Computed values

[r2SCAN with HSE06 band edges] wurtzite InN (P63mc), Rh on In's site, with chemical potentials relative to the elements of -1.58 eV for Rh and 0 eV for In (remark: an unsure finite-size correction; not converged with the cell's size; not checked against measurements): formation energy at the VBM for charge state +3 = 2.73 eV
[HSE06 on r2SCAN geometries] a-InGaZnO (In:Ga:Zn = 2:1:3), O atom (bonded to 3 In and 1 Zn; 2.87 Å from the defect) at an O vacancy (charge 0; the missing O was bonded to 3 In and 1 Zn; nearest metals In at 1.7 Å, Zn at 1.9 Å, In at 2.5 Å, In at 2.6 Å and In at 3.2 Å) (remark: such values missed their lab check; a learned potential made the glass; includes a lasting rearrangement of the glass; the sign means little, as η is near 1): NQCC C_Q for ¹⁷O = -2.57 MHz
[HSE06 ΔSCF on r2SCAN+rVV10 geometries] bare In0.5Ga0.5As(110), Cl atom (bonded to As of the surface) of reacted Cl2 (split into Cl (on In) and Cl (on As)), coverage 0.69 per nm² (remark: not checked against measurements; the alloy is an ordered stand-in; other products may be lower): chemical shift ΔEb of the chlorine 2p3/2 binding energy relative to chlorine bonded to chlorine in Cl2 vapour = -4.35 eV
[LAK ΔSCF on r2SCAN geometries] amorphous In-Ga-Zn oxide (In:Ga:Zn = 4:1:1), Ga atom (neighbours O at 1.91, 1.94, 1.97, 1.97 and 1.99 Å; nearest metal Zn at 3.00 Å), defect-free, quenched sample 5 (remark: not checked against measurements; a learned potential made the glass): XPS chemical shift ΔEb of the Ga 2p level relative to its mean in the defect-free film = 0.20 eV
[rev-vdW-DF2] IrF6 on the Si-terminated IrSi(011) surface (axes b < a < c) with a precoverage of 5.1 F per nm², 1.57 nm² of surface per periodic cell (remark: this method missed its lab check on clean surfaces; an adsorbed state may be short-lived): binding energy to the surface (negative if bound) = -1.30 eV
[TASK] In vacancy near the interface of Al2O3 on In-terminated InP(001), 9.4 Å into the InP from interface 2, the lower cation-terminated (001) face of InP against Al2O3, at a site bonded to 4 P (remark: one site in one model; the defect moves or rebonds away from this site; the same calculation in HSE06 missed its lab check): defect effective U parameter centered on charge state 0 = 0.16 eV, defect effective U parameter centered on charge state -1 = -0.70 eV, defect effective U parameter centered on charge state -2 = 0.34 eV
[CCSD(T)//ωB97X-D3(BJ)] the gas-phase dissociative ionization e⁻ + NiCp(OH) → Ni(OH)⁺ + Cp + 2 e⁻ (remark: not checked against measurements): thermochemical threshold at 0 K = 12.27 eV
[LAK on r2SCAN geometries] amorphous InGaZnO4, O atom (bonded to 1 In, 1 Ga and 1 Zn; 3.28 Å from the defect) at interstitial H (charge -1; as a hydroxyl; nearest metals Ga at 2.6 Å, Ga at 2.7 Å, In at 2.9 Å, Ga at 3.0 Å and Ga at 3.4 Å) (remark: such values missed their lab check; a learned potential made the glass; metals trap two of the electrons, and in HSE06 such forms are almost never as stable as charge +1; includes a lasting rearrangement of the glass): NQCC C_Q for ¹⁷O = 5.08 MHz